Computed values

crystal, case, theory, remark, result
(2×1) dimer reconstruction of silicon (100) bearing one chemisorbed hydrogen atom on each dimer atom, "reaction Si-H* + AlMe2(OiPr) → Si-Me* + AlHMe(OiPr) (ligand's swap with surface hydrogen), 1.18 nm² supercell", r2SCAN+rVV10, -, "ΔZPE (adsorbed reactants → transition state) 0.03 eV; zero-point energy correction to the transition-state energy relative to the separated reactants 0.04 eV; change in zero-point energy upon adsorption, before any reaction 0.00 eV; ZPE correction to the reaction energy from separated reactants to separated products 0.00 eV"
"AlN(0001)-(2×2)-Al_ad, clean surface", "reaction N2H4(g) → N2H3* + H* (dissociative adsorption; N2H3 goes to the Al rest atom and H to the Al adatom) at an adatom and the nearest rest atom (bare Al and bare Al), 1.00 nm² surface cell", r2SCAN+rVV10, -, "zero-point vibrational energy (ZPVE) correction to the barrier height, measured from the adsorbed state -0.22 eV; zero-point energy correction to the transition-state energy relative to the separated reactants -0.14 eV; ZPE(adsorbed state before reaction) − ZPE(separated reactants) 0.08 eV; ΔZPE of reaction (separated reactants → product) -0.02 eV"
amorphous SiO₂ with 4.1 × 10¹⁴ F atoms/cm², "etch step (*O)2SiF2 + H(g) → (*O)SiHF2 + *O• (H• breaking the Si-O back bond, from the Si side), site with one Si having initial d(Si–F) = 1.56, 1.58 Å and d(Si–O) = 1.60, 1.61 Å, breaking the 1.60 Å bond, cell area 1.45 nm²", r2SCAN+rVV10, "one patch of a glass that a learned potential made; one site of one small amorphous model; the surface is metastable, as it has a lower form", "ZPE correction to E_a (adsorbed state → TS) 0.10 eV; ZPE correction to the transition-state energy relative to the separated reactants 0.13 eV; ΔE_ZPE of adsorption into the pre-reaction state 0.03 eV; ΔZPE of reaction, from isolated reactants to product 0.17 eV"
"otherwise H-covered Si(001)-2×1, with its top two layers of Ge", "reaction Cl* + H* → HCl(g) (recombinative desorption) at neighbouring atoms of two dimers in one row (Ge-Cl and Ge-H), 2.36 nm² surface cell", r2SCAN+rVV10, the saddle may be that of another motion, ZPVE correction to the activation barrier -0.03 eV
(2×1) Ge(100) with one chlorine atom chemisorbed on each atom of the surface dimers, "etch step (*Ge)2(*GeCl)GeCl + H2O(g) → (*Ge)2(*GeCl)Ge(OH) + HCl(g) (H2O replacing Cl), 1.28 nm² surface cell", r2SCAN+rVV10, -, ZPE correction to E_a (adsorbed state → TS) 0.00 eV; ZPE correction to the transition-state energy relative to the separated reactants 0.07 eV; ΔE_ZPE of adsorption into the pre-reaction state 0.07 eV; ZPE correction to the reaction energy (separated reactants → separated products) -0.07 eV